formula  space group  method  remark  energy of mixing from GaAl2P2As and InAl2P2As in the Imm2 structure [meV/atom]
monoclinic InGaAl4P4As2  C2, No. 5  HSE06  doubtful: it includes the strain energy of another functional's geometry  1.390